Calculated properties

Crystal & Symmetry & Case & Method & Remark & Result \\
\hline
CsKLaBiSe₄ & P2/m, No. 10 & - & TM & doubtful & hole mass (harmonic mean over directions) 0.763 m_e \\
Rb₄ZnCdPbSn & Cm, No. 8 & - & vdW-DF3-opt1 & doubtful: the gap is so narrow that the bands may be inverted & hole mass (harmonic mean over directions) 0.885 m_e \\
Pb6S2Te3Se & Cm & - & HISS & - & hole mass (harmonic mean over directions) 0.146 m_e; energy of mixing from Pb3STe2 and Pb3SSe2 in the P-3m1 structure 5.317 meV/atom \\
Mg₂NiBr₆ & C2/m, No. 12 & - & r2SCAN+rVV10 & doubtful & hole mass (harmonic mean over directions) 1.051 m_e \\
Tl₂O₆BrCl & R3m, No. 160 & - & HSE06 hybrid DFT & - & hole mass (harmonic mean over directions) 4.190 m_e; energy of mixing from TlO3Cl and TlO3Br in the R3m structure 3.089 meV/atom \\
RbCrSe₂ & P3̄m1, No. 164 & - & mBEEF & - & hole mass (harmonic mean over directions) 0.673 m_e; largest spin moment on one atom 3.250 μB \\
epsilon-InSe & P6̄m2, No. 187 & nanosheet, 1 layer thick & r2SCAN+D3(BJ) & - & hole mass (harmonic mean over directions) 4.080 m_e \\
Sn₂Pt₂SSe₇ & Cm, No. 8 & - & r2SCAN meta-GGA & - & hole mass (harmonic mean over directions) 0.419 m_e \\
Be₂Zn₂Te₃S & Cm, No. 8 & - & BEEF-vdW & - & hole mass (harmonic mean over directions) 0.279 m_e; energy of mixing from BeZnTe2 and BeZnS2 in the R3m structure 86.71 meV/atom \\
SnSiC₄N₈ & P4̄3m, No. 215 & - & DFT (PBEsol) & doubtful & hole mass (harmonic mean over directions) 1.410 m_e \\
Ca3HfSn2N6 & C2/m & - & r2SCAN meta-GGA & - & hole mass (harmonic mean over directions) 0.581 m_e; shear modulus (Hill average) 108.8 GPa; Young's modulus (Hill average) 267.4 GPa; energy of mixing from CaHfN2 and CaSnN2 in the R-3m structure 51.25 meV/atom; Poisson's ratio (Hill average) 0.229; longitudinal speed of sound in a polycrystal 6.881 km/s \\
In₄Al₅Ga₃P₆As₆ & P1, No. 1 & - & DFT (PBEsol) & - & hole mass (harmonic mean over directions) 0.220 m_e; energy of mixing from In2Ga4P3As3 and In2Al4P3As3 in the P1 structure 2.691 meV/atom \\
Rb₂NaIrBr₆ & P3̄m1, No. 164 & - & HLE17 & - & hole mass (harmonic mean over directions) 3.969 m_e \\
Ag₂In₂Te₃Se & C2, No. 5 & - & r2SCAN meta-GGA & - & hole mass (harmonic mean over directions) 0.150 m_e; shear modulus (Hill average) 14.19 GPa; Young's modulus (Hill average) 38.40 GPa; energy of mixing from AgInTe2 and AgInSe2 in the I-42d structure 6.416 meV/atom; Poisson's ratio (Hill average) 0.353; longitudinal speed of sound in a polycrystal 3.285 km/s \\
Zr₄SeS₇ & R3m, No. 160 & - & mTASK & - & hole mass (harmonic mean over directions) 0.694 m_e \\
BaZnSe₂ & P4₂/m, No. 84 & - & DFT (PBEsol) & - & hole mass (harmonic mean over directions) 0.638 m_e; shear modulus (Hill average) 12.88 GPa; Young's modulus (Hill average) 33.26 GPa; elastic constant C11 39.61 GPa; elastic constant C12 12.86 GPa \\
Cd3ZnS3Te & R3m & - & DFT (PBEsol) & - & hole mass (harmonic mean over directions) 0.240 m_e; shear modulus (Hill average) 18.25 GPa; Young's modulus (Hill average) 49.58 GPa; elastic constant C11 85.63 GPa; elastic constant C12 44.18 GPa \\
wolframite-type GaTaO₄ & P2/c, No. 13 & - & DFT (PBEsol) & doubtful & hole mass (harmonic mean over directions) 2.074 m_e \\
Sr2BaCa3N2Sb2 & Fmmm & - & r2SCAN meta-GGA & - & hole mass (harmonic mean over directions) 0.267 m_e; shear modulus (Hill average) 43.06 GPa; Young's modulus (Hill average) 101.8 GPa; energy of mixing from SrCa2NSb and SrBa2NSb in the P4/mmm structure 25.95 meV/atom; Poisson's ratio (Hill average) 0.182; longitudinal speed of sound in a polycrystal 4.992 km/s \\
Ga₄TeSeS₂ & - & nanosheet & DFT (PBEsol) & - & hole mass (harmonic mean over directions) 0.213 m_e; highest zone-centre vibration of the computed cell 342.9 cm⁻¹; energy of mixing from Ga2SeS and Ga2TeS as such sheets 7.013 meV/atom \\
Cd₃ZnS₄ & Cm, No. 8 & - & BLYP & - & hole mass (harmonic mean over directions) 0.351 m_e \\
WMoSSe₃ & P2₁/m, No. 11 & nanosheet, 1 layer thick & r2SCAN+D3(BJ) & - & hole mass (harmonic mean over directions) 0.509 m_e \\
CaTi₂O₅ & P1̄, No. 2 & - & r2SCAN meta-GGA & doubtful & hole mass (harmonic mean over directions) 5.029 m_e \\
Li₃Lu₃SeS₅ & Cm, No. 8 & - & r2SCAN+rVV10 & - & hole mass (harmonic mean over directions) 0.826 m_e; energy of mixing from LiLuS2 and LiLuSe2 in the R-3m structure 3.623 meV/atom \\